Simulation summary

rhombohedral MgZrO$_{3}$ (R3c)
functional: r2SCAN
incompressibility: 161 GPa

rhombohedral ScTiFeCo$_{3}$GaAl (R3m), (01$\bar{1}$5)-oriented surface
functional: r2SCAN
surface energy per unit area: 2.17 J/m²

hexagonal Y$_{2}$PtAs$_{2}$ (P6$_{3}$mc)
functional: r2SCAN
calculated E$_{g}$: 0.00 eV

HfTa2CoB3 (Cmcm)
functional: r2SCAN
incompressibility: 244 GPa

trigonal TbCr$_{3}$Te$_{3}$ (P$\bar{3}$m1)
functional: LDA, by a search for non-collinear orders
remark: 4f moments left out
net magnetic moment (non-collinear calculation): 0.00 μB per formula unit

monoclinic Sr$_{2}$CoPdO$_{4}$ (Pm)
functional: r²SCAN+U
net magnetization: 0.00 μB per atom

orthorhombic TaRhCu (Imm2)
functional: r2SCAN
net magnetization: 0.00 μB per atom

NiAl2Cl8 (C2/c)
functional: r²SCAN+U+rVV10
calculated direct band gap: 3.29 eV

hexagonal ZnCr$_{2}$TiN$_{2}$ (P6$_{3}$/mmc)
functional: r2SCAN
calculated E$_{g}$: 0.00 eV

Sr2OsC2 (P-3m1)
functional: r2SCAN
mass density: 6.06 g/cc
energy of cohesion: 5.43 eV/atom
DOS at the Fermi level: 0.148 per eV per atom

hexagonal Ni$_{3}$In$_{2}$ (P6$_{3}$/mmc), NM calculation
functional: r²SCAN+rVV10
atomic volume: 14.9 Å^3/atom

ScInHfS5 (Cm)
functional: r²SCAN+rVV10
atomic volume: 22.5 Å^3/atom